First-principles data

Ta2MoFe in No. 225
functional: r2SCAN
formation energy: -0.09 eV/atom

Ti3Rh4 in No. 148
functional: r2SCAN
formation energy: -0.81 eV/atom

CuAsCl in P-3m1
functional: r2SCAN
formation energy: -0.45 eV/atom

NaCl-type lanthanum monoxide
functional: PBEsol
300 K nanowire resistivity for a square cross section 8 nm on a side: 24.1 micro-ohm cm